Simulation summary

compound	symmetry	case	theory	remark	result
reaction 4/3 RuOF4(g) + 2/3 Si2H6(g) → Ru(s) + 1/3 RuO4(g) + 4/3 SiF4(g) + 2 H2(g)	-	-	CCSD(T) with measured sublimation enthalpies	-	heat of reaction at 298 K (ΔH) -13.42 eV
2H-WSe₂	-	Hᵢ, 2H polytype, at the measured lattice, charge +1, D3h symmetry, atom: the defect's H, with 3 W as neighbours	r²SCAN	-	on-site IFC along the stiffest principal axis (rest of the lattice fixed) 6.77 eV/Å²; second-largest eigenvalue of the single-atom Hessian (all other atoms frozen) 6.72 eV/Å²; on-site IFC (softest axis, other atoms fixed) 2.30 eV/Å²; E_ZP(H) − E_ZP(D) in the harmonic approximation 63 meV
amorphous InGaZnO4 of low density (5.24 g/cm³)	-	O atom (bonded to 1 In and 2 Ga; 2.96 Å from the defect) at interstitial H (charge -1; as a hydroxyl; nearest metals Zn at 2.5 Å, Ga at 2.7 Å, In at 2.9 Å, Ga at 3.3 Å and Ga at 3.6 Å)	r²SCAN	not checked against measurements; a learned potential made the glass; metals trap two of the electrons, and in HSE06 such forms are almost never as stable as charge +1; includes a lasting rearrangement of the glass; without the cell's charged background, about 0.2 eV higher per unit of positive charge; with the core hole its sign may differ	initial-state contribution to the O 1s binding energy shift from the average over O atoms in the defect-free film 0.35 eV; initial-state O 1s core-level shift (CLS) from the same atom's binding energy in the pristine structure -0.13 eV
amorphous In-Ga-Zn oxide (In:Ga:Zn = 1:3:2)	-	O atom (neighbours Ga at 1.82 Å (which has 4 O), Ga at 1.87 Å (5 O), Zn at 2.01 Å (5 O); 3.31 Å from the defect) at an O vacancy (charge +2; the missing O was bonded to 1 In, 1 Ga and 1 Zn; nearest metals In at 2.4 Å, Zn at 2.4 Å, Ga at 3.2 Å, Ga at 3.3 Å and In at 3.4 Å), 1 eV broadening, energy scale calibrated to ZnO's measured peak	r²SCAN with half a core hole	not checked against measurements; a learned potential made the glass; includes a lasting rearrangement of the glass	O K-edge XAS peak cross-section (1st of 3 peaks) 0.92 Mb; maximum cross-section σ_max of O K-edge absorption peak 2 of 3 0.99 Mb; oxygen K-edge X-ray absorption cross section at peak 3 of 3 1.01 Mb
α-Al₂O₃	-	Au_Al, charge state -2, off-center Au, free-carrier scattering neglected, defect concentration 1×10²⁰ cm⁻³, directionally averaged	r²SCAN + T-matrix and Boltzmann transport	this method missed its lab check on dopants that give free carriers	lattice thermal conductivity at 300 K with defect scattering from the mass difference only 27.6 W m⁻¹ K⁻¹
gas-phase protonolysis TS for Ti(CH₃)Cl₃ + HCl → TiCl₄ + CH₄	-	on the singlet potential energy surface	ωB97X-D3(BJ)	-	forming H–C bond length 1.57 Å; BO_Mayer(H–C) of the forming bond 0.21
gas-phase reaction MoOF4 + Si(NH2)(OSiH3)3 → Mo(OSi(OSiH3)3)(NH2)F4	-	second reactant: a molecular model of an amino group on oxide; surface modeled: silicon oxynitride	PW6B95-D3(BJ)//ωB97X-D3(BJ)	not checked against measurements	ΔH‡ (298 K, singlet path, vs. separated reactants) 79.3 kJ mol⁻¹
silver substituted for silicon at the (110) twin boundary in MnP-structured NiSi	-	one Si atom replaced by solute per 0.68 nm² of GB, 1.9 Å from the boundary plane	r²SCAN	not checked against measurements	segregation energy relative to a substitutional site in bulk NiSi (negative = favorable segregation) -0.09 eV
vacancy-compensated Bi-doped HfO₂ (monoclinic, P21/c) with 12.5% Bi on cation sites and 3.12% vacancies on O sites	-	cell and ions relaxed to zero stress, single Hf₂₈Bi₄O₆₂ SQS cell	HSE06 on r²SCAN+rVV10 geometries	not checked against measurements	energy difference from the polar Pca2_1 phase, E − E(Pca2_1) -42.2 meV per formula unit
amorphous In-Ga-Zn oxide (In:Ga:Zn = 1:1:4)	-	O atom (bonded to 1 In and 2 Zn; to 2 In and 2 Zn without the defect; 2.49 Å from the defect) at an O vacancy holding one H (charge -1; as H on metal; the missing O was bonded to 1 Ga and 2 Zn; nearest metals Ga at 1.9 Å, Zn at 2.0 Å, Zn at 2.5 Å, Zn at 3.5 Å and Zn at 3.6 Å)	r²SCAN	not checked against measurements; a learned potential made the glass; metals trap two of the electrons, and in HSE06 such forms are almost never as stable as charge +1; includes a lasting rearrangement of the glass; without the cell's charged background, about 0.2 eV higher per unit of positive charge; with the core hole its sign may differ	initial-state contribution to the O 1s binding energy shift from the average over O atoms in the defect-free film 0.12 eV; initial-state O 1s core-level shift (CLS) from the same atom's binding energy in the pristine structure 0.01 eV
Cl-covered Si(001)-2×1	-	reaction AsH3(g) + Cl* → AsH2* + HCl(g) (exchange with a surface group; the two bonds swap partners) at a surface Si atom, 2.36 nm² cell	r²SCAN+rVV10	its k-points omit Γ, so the gap may be too wide	pre-reaction HOMO level of the slab relative to E_vac -6.37 eV; pre-reaction slab LUMO (vs. vacuum) -4.53 eV; highest occupied level of the slab relative to the vacuum level after the reaction and removal of any gaseous product -6.26 eV; vacuum-aligned lowest empty level of the slab after reaction and purge of any gaseous product -4.42 eV
polar orthorhombic (Pca21) ZrO₂ with Ba on 3.12% of the cation sites and compensating vacancies on 1.56% of the O sites	-	(111) thin film, in-plane biaxial strain +2%, one Zr₃₁BaO₆₃ quasirandom supercell, homogeneous ferroelectric switching along the Pbcm path in which O²⁻ penetrates the cation planes	DFT-LDA	not checked against measurements	ΔE_sw (switching barrier) 142.0 meV per formula unit; relative energy of the reversed state (initial state = 0, dopants not redistributed) 2.5 meV per formula unit; c-axis spontaneous polarization, half the polarization change on switching 67.1 μC/cm²
CoSi2	Fm-3m	(111) surface, outer planes as cut: Si/Co/Si/Si at depths of 0.0/0.8/1.5/3.1 Å	r²SCAN+rVV10//rev-vdW-DF2	not checked against measurements	surface formation energy 1.91 J/m^2
gas-phase dissociation acac⁻ → CH3C(O)CHCO⁻ + CH3	-	parent molecule: the neutral radical of the acetylacetonato ligand	ωB97M-V//ωB97X-D3(BJ)	not checked against measurements	dissociation energy at 0 K 3.25 eV
the gas-phase reaction RuCp(SiH3)(CO)2 → RuCp(SiH3)(CO) + CO	-	-	ωB97M(2)//PBE0-D3(BJ)	this method missed its lab check	bond dissociation energy at 298 K (as an enthalpy) 182.2 kJ mol⁻¹
gas-phase dissociative electron attachment e⁻ + ZnH(tBu) → ZnH + tBu⁻	-	-	CCSD(T)//ωB97X-D3(BJ)	not checked against measurements	thermochemical threshold E_th(0 K) 2.82 eV
CH* on Al/Ir-terminated IrAl(110)	-	slab area 1.02 × 10⁻¹⁴ cm² per cell	rev-vdW-DF2	the surface itself rearranges	work function at a coverage of 7.8 per nm² 4.24 eV; mean net charge per adsorbate from Bader analysis, coverage 7.8 per nm² -0.95 e; work function at a coverage of 9.8 per nm² 4.14 eV; mean net charge per adsorbate from Bader analysis, coverage 9.8 per nm² -0.91 e; work function at a coverage of 10.8 per nm² 4.20 eV; mean net charge per adsorbate from Bader analysis, coverage 10.8 per nm² -0.93 e
tetragonal polymorph of ZrO₂ (P42/nmc) with 6.25% of its cation sites taken by Gd and 6.25% by Nb	-	cell and ions relaxed to zero stress, single Zr₂₈Gd₂Nb₂O₆₄ SQS cell	DFT-LDA	the same calculation in r2SCAN+rVV10 missed its lab check	average low-frequency dielectric constant at constant strain 38.4; minimum principal static dielectric constant (clamped, constant strain) 25.1; intermediate principal static κ at fixed strain 36.3; highest principal static k value at fixed strain 54.0
reactant complex of the gas-phase protolysis MoH2Cp2 + CH3OH → MoH(CH3O)Cp2 + H2	-	total electron spin 0	ωB97X-D3(BJ)	-	S − ΣS(free reactants) at 298 K, 1 bar -136.4 J/(mol K); net Hirshfeld charge on the first reactant moiety 0.08 e
Ag2 Si2 Sr1	I4/mmm, #139	-	GGA-PBEsol	not checked against measurements	electron-phonon coupling parameter 0.233; λ_tr (∥ a) 0.247; transport EPC constant λ_tr (c axis) 0.226; logarithmic average phonon frequency ω_log 18.6 meV
Σ9 (221)[1-10] symmetric tilt grain boundary in diamond-cubic C	-	-	r²SCAN	-	maximum interstitial hole radius (hole center to nearest nucleus) 1.73 Å
amorphous HfF4	-	ligand transfer F* + SiCl2(CH3)2 → Cl* + SiFCl(CH3)2, which hands Cl to a top Hf atom (originally bonded to 6 F), 1.39 nm² cell	ωB97M-V//r²SCAN+rVV10	not checked against measurements; one site of one small amorphous model	adsorption energy E_ads prior to reaction, with negative values for exothermic adsorption -0.76 eV; E_rxn, isolated reactants to isolated products -0.28 eV; ΔE from separated reactants to adsorbed products, prior to desorption -1.06 eV; desorption energy of the product molecule 0.78 eV
borosilicate glass with an atomic ratio B:Si = 4:15 (modeled as Si₃₀B₈O₇₂)	-	reaction B-O + HF → B-F + H-O of one molecule with one B-O bond, B–O scission at a site chosen as representative, 1.36 Å bond, target B bound to 3 O, leaving-group O shared by 1 B and 1 Si with a bridging angle of 125°	r²SCAN on r²SCAN+rVV10 geometries	barely checked against measurements; the glass is a bond-switching model; probably about 0.2 eV too low, to judge by coupled cluster on molecules; the attacked bond doesn't fully break	transition-state energy relative to the gas-phase molecule and pristine glass 0.77 eV; energy barrier relative to the most stable pre-reaction complex at the bond 1.09 eV
pristine TiN (100) facet	-	C atom (bonded to O and Ru; one of 2 alike) of intact adsorbed tricarbonyl(1,3-cyclohexadiene)ruthenium, surface concentration Γ = 0.86 nm⁻²	r²SCAN on r²SCAN+rVV10 geometries	-	net Bader charge of the carbon atom in the ground state 0.78 e; atoms-in-molecules (AIM) charge on C with the core vacancy present and its charge counted 0.07 e; core-hole-induced increase in the adsorbate's Bader electron count (overestimates CT) 0.98; spread of the C 1s initial-state shifts across like atoms (highest minus lowest) 0.13 eV